Computed values

With r2SCAN, we obtain for ThZrN2S (space group P3m1, No. 156) a hole effective mass in the heaviest direction of 0.96 m_e, a VB1–VB2 splitting at the VBM of 1.23 eV, a minimum interband spacing to the next-higher band over near-edge electron states of 1.56 eV and a minimum splitting between the top two valence bands near the VBM of 1.10 eV.
With r2SCAN, we obtain for CuAuCl4 (space group C2/c) a hole effective mass in the heaviest direction of 11.09 m_e, a hole DOS mass of 3.71 m_e, a VB1–VB2 splitting at the VBM of 0.19 eV and a minimum splitting between the top two valence bands near the VBM of 0.09 eV.
Calculations on Na4CO4 (space group I-42m) with a calculation of effective masses (r²SCAN on HSE06's structure, without spin-orbit coupling) yield a hole effective mass in the heaviest direction of 15.92 m_e, a VB1–VB2 splitting at the VBM of 0.28 eV, a minimum vertical separation between the two lowest conduction bands near the CBM (r2SCAN) of 4.81 eV, a minimum splitting between the top two valence bands near the VBM of 0.07 eV, an abs(Ec↑ − Ec↓) of 0.00 eV and an energy separation between the VBM and the opposite-spin valence band edge of 0.00 eV.
With r2SCAN, we obtain for rock-salt AgBr (space group Fm-3m) a hole effective mass in the heaviest direction of 0.65 m_e, a VB1–VB2 splitting at the VBM of 0.00 eV, a minimum interband spacing to the next-higher band over near-edge electron states of 5.00 eV and a minimum splitting between the top two valence bands near the VBM of 0.00 eV. When AgBr (Fm-3m) is measured, the hole mass is 1.71 m_e (single crystal, polaron mass; one of two values from band anisotropy, cyclotron resonance).
With r²SCAN+rVV10, we obtain for BiBr (space group C2/m, No. 12) a hole effective mass in the heaviest direction of 1.00 m_e, a VB1–VB2 splitting at the VBM of 0.25 eV, a minimum interband spacing to the next-higher band over near-edge electron states of 0.24 eV, a minimum splitting between the top two valence bands near the VBM of 0.16 eV and a heavier-carrier mean m* of 0.59 m_e.
With r²SCAN+rVV10, we obtain for CrTeCl (space group P3m1, No. 156) a hole effective mass in the heaviest direction of 11.38 m_e, a VB1–VB2 splitting at the VBM of 0.00 eV, a minimum interband spacing to the next-higher band over near-edge electron states of 0.66 eV and a minimum splitting between the top two valence bands near the VBM of 0.00 eV.
Calculations on Cr2Se2ICl (space group Pmm2, No. 25) with r²SCAN+rVV10 yield a hole effective mass in the heaviest direction of 5.57 m_e, a VB1–VB2 splitting at the VBM of 0.33 eV, a minimum interband spacing to the next-higher band over near-edge electron states of 0.02 eV and a minimum splitting between the top two valence bands near the VBM of 0.00 eV.
With r²SCAN+rVV10, we obtain for ZrSe2Cl2 (space group C2/m, No. 12) a hole effective mass in the heaviest direction of 34.52 m_e, a VB1–VB2 splitting at the VBM of 0.87 eV, a minimum interband spacing to the next-higher band over near-edge electron states of 0.25 eV, a minimum splitting between the top two valence bands near the VBM of 0.68 eV, a minimum in-plane me* of 0.29 m_e and an intralayer anisotropy factor of me* (largest/smallest) of 7.1.
With r2SCAN, we obtain for anatase TiO2 a hole effective mass in the heaviest direction of 2.20 m_e, a VB1–VB2 splitting at the VBM of 0.20 eV, a minimum interband spacing to the next-higher band over near-edge electron states of 0.50 eV and a minimum splitting between the top two valence bands near the VBM of 0.00 eV. Measurements on it find a hole mass of 0.8 m_e (anatase).
With r2SCAN, we obtain for TeO2 (space group P21/c) a hole effective mass in the heaviest direction of 3.24 m_e, a minimum vertical separation between the two highest valence bands near the VBM of 0.31 eV and a minimum interband spacing to the next-higher band over near-edge electron states of 0.68 eV.
With r²SCAN+rVV10, we obtain for Cs2Cd2IBr5 (space group I422, No. 97) a hole effective mass in the heaviest direction of 2.76 m_e, a VB1–VB2 splitting at the VBM of 0.03 eV, a minimum interband spacing to the next-higher band over near-edge electron states of 3.74 eV, a minimum splitting between the top two valence bands near the VBM of 0.00 eV, an abs(Ec↑ − Ec↓) of 0.00 eV and an energy separation between the VBM and the opposite-spin valence band edge of 0.00 eV.
With r²SCAN+rVV10, we obtain for In3ICl2 (space group C2/m) a hole effective mass in the heaviest direction of 1.89 m_e, a VB1–VB2 splitting at the VBM of 1.33 eV, a minimum interband spacing to the next-higher band over near-edge electron states of 0.33 eV, a minimum splitting between the top two valence bands near the VBM of 0.45 eV and a heavier-carrier mean m* of 0.40 m_e.
Calculations on NbWHSe4 (space group P-6m2, No. 187) with r2SCAN yield a hole effective mass in the heaviest direction of 11.5 m_e, a VB1–VB2 splitting at the VBM of 1.10 eV, a minimum interband spacing to the next-higher band over near-edge electron states of 0.54 eV, a minimum splitting between the top two valence bands near the VBM of 0.71 eV and a r2SCAN hole effective mass averaged in the layer plane of 1.03 m_e.
Calculations on AlAsS4 (space group I-4) with r2SCAN yield a hole effective mass in the heaviest direction of 1.88 m_e, a VB1–VB2 splitting at the VBM of 0.59 eV, a minimum interband spacing to the next-higher band over near-edge electron states of 1.86 eV, a minimum splitting between the top two valence bands near the VBM of 0.24 eV and an electron DOS effective mass m*de (limited, r2SCAN) of 0.66 m_e.
With r2SCAN, we obtain for Al4CO4 (space group I-4) a hole effective mass in the heaviest direction of 7.09 m_e, a VB1–VB2 splitting at the VBM of 0.47 eV, a minimum interband spacing to the next-higher band over near-edge electron states of 2.20 eV and a minimum splitting between the top two valence bands near the VBM of 0.12 eV.
Calculations on BaSnN2 (space group R-3m, No. 166) with r2SCAN yield a hole effective mass in the heaviest direction of 1.09 m_e, a VB1–VB2 splitting at the VBM of 0.25 eV, a minimum vertical separation between the two lowest conduction bands near the CBM of 1.88 eV, a minimum splitting between the top two valence bands near the VBM of 0.13 eV, an abs(Ec↑ − Ec↓) of 0.00 eV and an energy separation between the VBM and the opposite-spin valence band edge of 0.00 eV.
With r²SCAN+rVV10, we obtain for LiCd2InTe4 (space group I-42m, No. 121) a hole effective mass in the heaviest direction of 0.66 m_e, a VB1–VB2 splitting at the VBM of 0.01 eV, a minimum interband spacing to the next-higher band over near-edge electron states of 1.07 eV, a minimum splitting between the top two valence bands near the VBM of 0.00 eV, an abs(Ec↑ − Ec↓) of 0.00 eV and an energy separation between the VBM and the opposite-spin valence band edge of 0.00 eV.
Calculations on BaPb4S5 (space group I4/m, No. 87) with r²SCAN+rVV10 yield a hole effective mass in the heaviest direction of 0.77 m_e, a VB1–VB2 splitting at the VBM of 0.53 eV, a minimum interband spacing to the next-higher band over near-edge electron states of 0.47 eV, a minimum splitting between the top two valence bands near the VBM of 0.27 eV, an abs(Ec↑ − Ec↓) of 0.00 eV and an energy separation between the VBM and the opposite-spin valence band edge of 0.00 eV.
With r2SCAN, we obtain for Tl5S2I (space group I4/mcm, No. 140) a hole effective mass in the heaviest direction of 0.49 m_e, a hole DOS mass of 0.96 m_e, a VB1–VB2 splitting at the VBM of 0.78 eV, a minimum splitting between the top two valence bands near the VBM of 0.02 eV and a heavier-carrier mean m* of 0.47 m_e.
Calculations on Cs2MnSnCl6 (space group P4/mbm) with r²SCAN+rVV10 (remark: or more) yield a hole effective mass in the heaviest direction of 50 m_e.
Calculations on CaMgCdN2 (space group P3m1, No. 156) with r2SCAN yield a hole effective mass in the heaviest direction of 1.67 m_e, a VB1–VB2 splitting at the VBM of 0.00 eV, a minimum vertical separation between the two lowest conduction bands near the CBM of 3.85 eV, a minimum splitting between the top two valence bands near the VBM of 0.00 eV, an abs(Ec↑ − Ec↓) of 0.00 eV and an energy separation between the VBM and the opposite-spin valence band edge of 0.00 eV.
With r2SCAN, we obtain for AgReO4 (space group I41/a) a hole effective mass in the heaviest direction of 49.26 m_e, a VB1–VB2 splitting at the VBM of 0.20 eV, a minimum interband spacing to the next-higher band over near-edge electron states of 0.16 eV, a minimum splitting between the top two valence bands near the VBM of 0.00 eV, an abs(Ec↑ − Ec↓) of 0.00 eV and an energy separation between the VBM and the opposite-spin valence band edge of 0.00 eV.
With r2SCAN, we obtain for Tl2MgZrS4 (space group C2/c, No. 15) a hole effective mass in the heaviest direction of 0.85 m_e, a VB1–VB2 splitting at the VBM of 0.99 eV, a minimum interband spacing to the next-higher band over near-edge electron states of 0.00 eV, a minimum splitting between the top two valence bands near the VBM of 0.88 eV and a heavier-carrier mean m* of 0.91 m_e.
Calculations on NaMnP (space group P4/nmm, No. 129) with r²SCAN+rVV10 yield a hole effective mass in the heaviest direction of 19.65 m_e, a VB1–VB2 splitting at the VBM of 0.00 eV, a minimum interband spacing to the next-higher band over near-edge electron states of 0.00 eV, a minimum splitting between the top two valence bands near the VBM of 0.00 eV, an abs(Ec↑ − Ec↓) of 0.00 eV and an energy separation between the VBM and the opposite-spin valence band edge of 0.00 eV.
With r2SCAN, we obtain for chalcopyrite CuGaSe2 (space group I-42d, No. 122) a hole effective mass in the heaviest direction of 0.74 m_e, a VB1–VB2 splitting at the VBM of 0.11 eV, a minimum interband spacing to the next-higher band over near-edge electron states of 1.49 eV, a minimum splitting between the top two valence bands near the VBM of 0.03 eV and a heavier-carrier mean m* of 0.63 m_e. In experiments on it, the hole mass is 1.2 m_e.
Calculations on CrSBr (space group P42/mmc, No. 131) with r²SCAN+rVV10 yield a hole effective mass in the heaviest direction of 2.57 m_e, a VB1–VB2 splitting at the VBM of 0.33 eV, a minimum interband spacing to the next-higher band over near-edge electron states of 0.17 eV and a minimum splitting between the top two valence bands near the VBM of 0.21 eV.
With r²SCAN+rVV10, we obtain for Rb2SeI2Cl4 (space group I4/m, No. 87) a hole effective mass in the heaviest direction of 1.94 m_e, a VB1–VB2 splitting at the VBM of 0.80 eV, a minimum interband spacing to the next-higher band over near-edge electron states of 1.24 eV, a minimum splitting between the top two valence bands near the VBM of 0.00 eV, an abs(Ec↑ − Ec↓) of 0.00 eV and an energy separation between the VBM and the opposite-spin valence band edge of 0.00 eV.
Calculations on Ag3TeI (space group Pmmn, No. 59) with r²SCAN+rVV10 yield a hole effective mass in the heaviest direction of 3.63 m_e, a VB1–VB2 splitting at the VBM of 0.80 eV, a minimum interband spacing to the next-higher band over near-edge electron states of 0.46 eV, a minimum splitting between the top two valence bands near the VBM of 0.46 eV and a heavier-carrier mean m* of 0.54 m_e.
Calculations on BiMg2InO6 (space group R3) with r2SCAN yield a hole effective mass in the heaviest direction of 3.67 m_e, a hole DOS mass of 13.62 m_e, a VB1–VB2 splitting at the VBM of 0.20 eV and a minimum splitting between the top two valence bands near the VBM of 0.00 eV.
With r2SCAN, we obtain for tetragonal scheelite BiVO4 (space group I41/a) a hole effective mass in the heaviest direction of 1.86 m_e, a VB1–VB2 splitting at the VBM of 0.75 eV, a minimum interband spacing to the next-higher band over near-edge electron states of 0.34 eV, a minimum splitting between the top two valence bands near the VBM of 0.48 eV, an abs(Ec↑ − Ec↓) of 0.00 eV and an energy separation between the VBM and the opposite-spin valence band edge of 0.00 eV.
With r²SCAN+rVV10, we obtain for SrHgO2 (space group R-3m, No. 166) a hole effective mass in the heaviest direction of 2.72 m_e, a VB1–VB2 splitting at the VBM of 0.00 eV, a minimum interband spacing to the next-higher band over near-edge electron states of 3.58 eV, a minimum splitting between the top two valence bands near the VBM of 0.00 eV, an abs(Ec↑ − Ec↓) of 0.00 eV and an energy separation between the VBM and the opposite-spin valence band edge of 0.00 eV.
Calculations on clinopyroxene MgGeO3 (space group C2/c) with r2SCAN yield a hole effective mass in the heaviest direction of 7.75 m_e, a VB1–VB2 splitting at the VBM of 0.58 eV, a minimum interband spacing to the next-higher band over near-edge electron states of 2.11 eV, a minimum splitting between the top two valence bands near the VBM of 0.42 eV, an abs(Ec↑ − Ec↓) of 0.00 eV and an energy separation between the VBM and the opposite-spin valence band edge of 0.00 eV.